| crystal | symmetry | system | method | result | measured |
|---|---|---|---|---|---|
| AlInIr2Mg2Ti2 | P-4m2 | -0.5% biaxial strain in the (001) plane | GW (G0W0@PBEsol) | onset of strong absorption (10 per μm) 1.674 eV; reflectance at 589 nm 56.32 %; refractive index at 589 nm 6.112; extinction coefficient at 589 nm 2.321; refractive index at 193 nm 1.474; extinction coefficient at 193 nm 2.439 | - |
| As3Ga5In3P5 | Pmm2 | - | r2SCAN | onset of strong absorption (10 per μm) 2.315 eV; reflectance at 589 nm 33.69 %; refractive index at 589 nm 3.740; extinction coefficient at 193 nm 2.780 | - |
| cadmium titanium oxide | Pnma | - | HSE06 | onset of strong absorption (10 per μm) 4.051 eV; reflectance at 589 nm 17.52 %; refractive index at 589 nm 2.440; extinction coefficient at 589 nm 0.000; refractive index at 193 nm 1.774; extinction coefficient at 193 nm 1.110 | - |
| H2O3Sn2 | R-3 | - | HSE06+D3 | onset of strong absorption (10 per μm) 4.955 eV; reflectance at 589 nm 8.149 %; refractive index at 589 nm 1.799; extinction coefficient at 589 nm 0.000; refractive index at 193 nm 2.068; extinction coefficient at 193 nm 0.654 | - |
| AlCs2FH4 | P4/mmm | - | HSE06 | onset of strong absorption (10 per μm) 5.271 eV; reflectance at 589 nm 6.023 %; refractive index at 589 nm 1.651; extinction coefficient at 589 nm 0.000; refractive index at 193 nm 1.960; extinction coefficient at 193 nm 0.453 | - |
| GaCl3 | P-1 | at 8 GPa | r2SCAN+D3(BJ) | onset of strong absorption (10 per μm) 4.965 eV; reflectance at 589 nm 12.04 %; refractive index at 589 nm 2.062; extinction coefficient at 589 nm 0.000; refractive index at 193 nm 2.394; extinction coefficient at 193 nm 0.483 | - |
| magnesium germanium diphosphide | I-42d | +1% biaxial strain in the (001) plane | r2SCAN | onset of strong absorption (10 per μm) 2.510 eV; reflectance at 589 nm 31.00 %; refractive index at 589 nm 3.512; extinction coefficient at 589 nm 0.003; refractive index at 193 nm 1.742; extinction coefficient at 193 nm 2.450 | - |
| SrCaSb4O8 | Cm | - | HSE06+D3(BJ) | onset of strong absorption (10 per μm) 4.247 eV; reflectance at 589 nm 12.31 %; refractive index at 589 nm 2.081; extinction coefficient at 589 nm 0.000; refractive index at 193 nm 2.210; extinction coefficient at 193 nm 1.182 | - |
| 6H-carborundum | - | +1.5% shear strain between [1-100] and [11-20] | HLE17 | onset of strong absorption (10 per μm) 5.380 eV; reflectance at 589 nm 19.11 %; refractive index at 589 nm 2.554; extinction coefficient at 589 nm 0.000; refractive index at 193 nm 3.948; extinction coefficient at 193 nm 0.891 | unstrained SiC (6H, P63mc): refractive index 2.8 (at 400 nm) |
| AgCl6FrKLa | F-43m | - | RS-DDH | onset of strong absorption (10 per μm) 7.290 eV; reflectance at 589 nm 5.681 %; refractive index at 589 nm 1.626; extinction coefficient at 589 nm 0.000; refractive index at 193 nm 1.840; extinction coefficient at 193 nm 0.000 | - |
| NaGaTe2 | P-4m2 | -1% biaxial strain in the (001) plane | r2SCAN | onset of strong absorption (10 per μm) 2.639 eV; reflectance at 589 nm 22.26 %; refractive index at 589 nm 2.780; extinction coefficient at 589 nm 0.117; refractive index at 193 nm 1.756; extinction coefficient at 193 nm 2.145 | - |
| α-selenium(IV) oxide | - | - | r2SCAN+rVV10 | onset of strong absorption (10 per μm) 4.379 eV; reflectance at 589 nm 13.34 %; refractive index at 589 nm 2.151; extinction coefficient at 589 nm 0.000; refractive index at 193 nm 1.971; extinction coefficient at 193 nm 1.234 | refractive index 1.76 (at 589 nm) |
| ZrSeTe | I212121 | +0.5% uniaxial strain along [010] | M06-2X | onset of strong absorption (10 per μm) 4.252 eV; reflectance at 589 nm 15.99 %; refractive index at 589 nm 2.333; extinction coefficient at 589 nm 0.000; refractive index at 193 nm 2.165; extinction coefficient at 193 nm 1.651 | - |
| Cl4CsK2Tl | P2/m | +0.5% biaxial strain in the (010) plane | r2SCAN | onset of strong absorption (10 per μm) 4.898 eV; reflectance at 589 nm 7.234 %; refractive index at 589 nm 1.736; extinction coefficient at 589 nm 0.000; refractive index at 193 nm 1.481; extinction coefficient at 193 nm 0.825 | - |
| NbO5V | P4/nmm | - | DD-RSH-CAM | onset of strong absorption (10 per μm) 5.173 eV; reflectance at 589 nm 13.14 %; refractive index at 589 nm 2.137; extinction coefficient at 589 nm 0.000; refractive index at 193 nm 2.805; extinction coefficient at 193 nm 1.137 | - |
| Ag4C4N4STe3 | Pm | +1.5% biaxial strain in the (001) plane | Hartree-Fock | onset of strong absorption (10 per μm) 9.018 eV; reflectance at 589 nm 6.560 %; refractive index at 589 nm 1.689; refractive index at 193 nm 1.851; extinction coefficient at 193 nm 0.000 | - |